compound  system  theory  result
first transition state in the aqueous cleavage of the Ge-H bond of GeH(SiH3)F-H (a cluster model of SiGe) by HF  3 further explicit waters, etchant at 1 mol/L, associative path; at this point: Ge-F forms and 2 H transfers  B3LYP-D4/C-PCM  internuclear distance of the scissile Ge–H bond to the leaving group 1.535 angstrom; magnitude of the imaginary vibrational frequency 476 1/cm; Ge-F distance (forming bond) 2.240 angstrom; bond angle between the attacking and departing groups 84 degrees
transition state in the aqueous cleavage of the Ge-H bond of GeH(SiH3)2-H (a cluster model of SiGe) by F⁻  3 further explicit waters, etchant at 1 mol/L, direct path with no adduct; at this point: Ge-O forms, Ge-H breaks and H transfer  B3LYP-D4/C-PCM  internuclear distance of the scissile Ge–H bond to the leaving group 3.030 angstrom; magnitude of the imaginary vibrational frequency 131 1/cm; Ge-O distance (forming bond) 3.110 angstrom; bond angle between the attacking and departing groups 46 degrees
gaseous GeH2Br  name: bromogermyl radical  ωB97X-D3(BJ)  central atom–ligand distance d(Ge–H) 1.541 angstrom; R_Ge–Br 2.298 angstrom; angle between the Ge–Br and Ge–H bonds 107 degrees; H–Ge–H valence angle 112 degrees